At the RPBE level, Ti diffusion along the Σ5(210)[001] STGB in fcc Ir (remark: the same calculation in r2SCAN missed its lab check) shows a migration barrier of the pair of substitutional Ti and a vacancy on Ir sites (along [001]) of 1.58 eV, a migration barrier of the pair of substitutional Ti and a vacancy on Ir sites (along [1-20]) of 1.74 eV, a migration barrier of the Ti interstitial or interstitialcy (along [001]) of 1.44 eV and a migration barrier of the Ti interstitial or interstitialcy (along [1-20]) of 1.74 eV.
According to HISS + one-dimensional multiphonon theory with HSE06 coupling, the hydrogen interstitial in alpha-BeO (net spin 1 μB at charge 0 and 0 μB at charge -1) (remark: one charge is never the lowest (negative U); other routes probably dominate; such values missed their lab check badly, and real capture can be far faster) has a direct multiphonon capture cross-section at 300 K (hole capture at charge -1) of 4e-19 cm².
According to r2SCAN ΔSCF, an O atom (of a hydroxyl; neighbours Zn at 1.92 Å (which has 4 O), Zn at 2.08 Å (5 O), Zn at 2.09 Å (4 O); H at 1.003 Å; 1.0 Å from the defect) at interstitial H (charge +1; as a hydroxyl; nearest metals Zn at 2.5 Å, Zn at 2.6 Å, Zn at 2.6 Å, Zn at 2.7 Å and Zn at 2.7 Å) in amorphous GaZnO_x (Ga/Zn = 1/5) (remark: a learned potential made the glass; includes a lasting rearrangement of the glass; without the cell's charged background, about 0.2 eV higher per unit of positive charge) has a core-level O 1s binding-energy shift (relative to its element's mean in the defect-free film) of 1.42 eV.
According to TASK on r2SCAN geometries, Si3Ge:In (P-4m2, [In] = 3.8×10²⁰ cm⁻³, 3.12% of Ge sites) (ordered alloy, periodic array of neutral dopants, at the undoped r2SCAN lattice, no spin-orbit coupling) (remark: not checked against measurements) has a number of free holes per dopant of 1.
At the HSE06 + one-dimensional multiphonon theory level, a silver-for-zinc substitution neighboring the oxygen vacancy in zincite (OZn) (net spin 1 μB at charge 0 and 0 μB at charge -1) (remark: one charge is never the lowest (negative U); near or past the s-wave limit, so it only shows fast capture; such values missed their lab check badly, and real capture can be far faster) shows a direct multiphonon capture cross-section at 300 K (electron capture at charge 0) of 2e-13 cm², a direct multiphonon capture cross-section at 150 K (electron capture at charge 0) of 3.1e-13 cm², a direct multiphonon capture cross-section at 450 K (electron capture at charge 0) of 1.5e-13 cm², a direct multiphonon capture coefficient at 300 K (electron capture at charge 0) of 4.7e-06 cm³/s and an activation energy of the capture cross-section near 300 K (electron capture at charge 0) of -0.02 eV.
According to harmonic transition-state theory on RPBE//rev-vdW-DF2, the surface step AlH(CH3)2* + CuCl* → AlH(CH3)2Cl* + Cu* on the Al/Cu-terminated (001) surface of η2-CuAl, indexed with b < c < a has a log10 of the forward rate constant in s⁻¹ (200 °C, per site at unit coverages) of 4.7, a log10 of the forward rate constant in s⁻¹ (300 °C, per site at unit coverages) of 6.0, a log10 of the forward rate constant in s⁻¹ (400 °C, per site at unit coverages) of 6.9 and a log10 of the backward rate constant in s⁻¹ (300 °C, per site at unit coverages) of 5.9.
At the HSE06 ΔSCF on r2SCAN+rVV10 geometries level, a W atom (in F4W; bonded to 4 F, and to 2 O of the surface) of the adsorbed product of the step O-H* + O-WF5* → (O)2WF4* + HF (earlier: WF6 binds at O-H and loses F as HF) on α-cristobalite SiO2(101) with 4.9 Q³ silanols/nm² (coverage 0.61 per nm²) (remark: not checked against measurements; the product may have lower forms; less sure, as electrons probably drifted into a level that the hole pulls down; less sure for a transition metal in a compound) shows a core-level W 4f7/2 binding-energy shift (relative to W bonded to 6 F in gaseous WF6) of -2.30 eV.
At the r2SCAN+rVV10 level, a single W atom adsorbed on a pseudomorphic Pt bilayer on Ru(0001) (remark: the added element's arrangement is assumed) shows an energy in the hcp hollow less that in the fcc hollow of 0.115 eV.
At the HSE06 (relaxed in HSE06) level, oxygen interstitial in melt-quenched amorphous InGaZnO4 (270 K/ps) (at a site where it rests at charge 0 as a peroxide ion, with O bonded to Ga at 1.98 Å, Ga at 2.12 Å, and O bonded to In at 2.09 Å, In at 2.22 Å) (remark: a learned potential made the glass; not checked against measurements, and a related check on crystals missed; one site in one model; includes a lasting rearrangement of the glass; a lower form of another sort isn't counted) shows an effective correlation energy U of -1.14 eV.
At the rev-vdW-DF2 level, HfH(NH2)CpCl2 adsorbed on Hf/N-terminated HfN(100) shows a shortest bond from adsorbate Hf to surface N of 2.40 Å, a shortest bond from adsorbate Hf to surface Hf of 3.25 Å, a shortest bond from adsorbate Cl to surface Hf of 2.55 Å, a shortest bond from adsorbate H to surface Hf of 1.96 Å, a shortest bond from adsorbate N to surface Hf of 2.22 Å and a longest Hf-C bond length within the adsorbate of 2.58 Å.
At the DD-r2SCAN level, the aluminum vacancy in rhombohedral AlLaO3 [R-3c, no. 167] (net spin 1 μB at charge 0 and 0 μB at charge -1) (remark: the same atoms are lower as another defect; one charge is never the lowest (negative U)) shows a mass-weighted displacement ΔQ between the charge states (0/-1) of 4.40 amu^½ Å and a largest displacement of an atom between the charge states (0/-1) of 0.52 Å.
According to r2SCAN ΔSCF on r2SCAN+rVV10 geometries, a Si atom (in C3H10NSi; bonded to N and 3 C) of the adsorbed product of the step SiMe3(NHSiMe3) → SiMe3* + NHSiMe3* on clean TiN(100) (coverage 0.86 per nm²) (remark: not checked against measurements; the program warned about the relaxation's electronic state; the product may have lower forms) has an initial-state part of the Si 2p3/2 shift (relative to Si bonded to N and 3 C in gaseous SiMe3(NHSiMe3), after adding the adsorbate-free surface's work function) of -0.27 eV.
According to HSE06 on r2SCAN geometries, an O atom (bonded to 2 In and 1 Zn; to 2 In and 2 Zn without the defect; 3.03 Å from the defect) at an O vacancy (charge 0; the missing O was bonded to 3 In and 1 Zn; nearest metals In at 1.2 Å, In at 2.2 Å, In at 2.4 Å, Zn at 2.6 Å and In at 3.6 Å) in amorphous InZnO_x (In/Zn = 2/1) (remark: such values missed their lab check; a learned potential made the glass; it may ionize in a larger cell) has a quadrupole coupling C_Q of ¹⁷O of 5.21 MHz.
According to HSE06-D3(BJ)//r2SCAN+rVV10, the reaction Si2H5* → SiH(SiH3)* + H* (decomposition of an adsorbed fragment; the group's H moves to a surface Ge atom that is bonded to its site, and its Si atom bonds to a surface Ge atom that is bonded to its site) at neighbouring atoms of two dimers in one row (Ge-Si2H5 and Ge-H) on otherwise adsorbate-free Ge(001)-(2×1) (2.56 nm² cell) (remark: not checked against measurements; a state with two lone dangling bonds may have a lower, spin-polarized form) has a reaction energy of 0.14 eV.
According to HSE06 on r2SCAN geometries, an In atom (with a share of the trapped electrons; neighbours O at 2.13, 2.13, 2.18 and 2.54 Å; nearest metal Ga at 2.62 Å; 1.84 Å from the defect) at an O vacancy holding one H (charge -1; as H on metal; the missing O was bonded to 1 In and 2 Ga; nearest metals Ga at 1.7 Å, In at 1.8 Å, Ga at 2.1 Å, Ga at 3.0 Å and Ga at 3.5 Å) in amorphous In-Ga-Zn oxide (In:Ga:Zn = 2:3:1) (remark: such values missed their lab check, which had only other elements; a learned potential made the glass; the structure isn't a minimum in HSE06; metals trap two of the electrons, and in HSE06 such forms are almost never as stable as charge +1; includes a lasting rearrangement of the glass) has a quadrupole coupling C_Q of ¹¹⁵In of -388 MHz and a field-gradient asymmetry η of 0.33.
At the HSE06 on r2SCAN geometries level, an In atom (bonded to 5 O; 2.51 Å from the defect) (the higher in coupling of 2 such) at interstitial H (charge -1; as H on metal; nearest metals In at 1.9 Å, In at 2.5 Å, In at 2.5 Å, Zn at 2.5 Å and Ga at 2.7 Å) in amorphous In-Ga-Zn oxide (In:Ga:Zn = 2:1:3) (remark: such values missed their lab check, which had only other elements; a learned potential made the glass; usually not the lowest form at this charge) shows a quadrupole coupling C_Q of ¹¹⁵In of 183 MHz.